Computed values

Compound; System; Method; Remark; Barrier height from the separately adsorbed reactants [eV]
reaction Ru(EtCp)(dmpd)* + O* → Ru(EtCp)* + CH3C(CH2)CHC(CH3)CH2O* on Ru(0001); dmpd: 2,4-dimethylpentadienyl; RPBE//rev-vdW-DF2; "an adsorbed state has a lower form, perhaps behind a barrier; the path may rise further; a lower path, on which other bonds change too, may exist; only an estimate, as no saddle converged"; 1.51
the reaction Mo((CH3)3CN)2Cl2* + Si(CH3)3* → Mo((CH3)3CN)2Cl* + SiCl(CH3)3* on Mo(110); -; r2SCAN+rVV10//rev-vdW-DF2; the same calculation in rev-vdW-DF2 missed its lab check; 2.22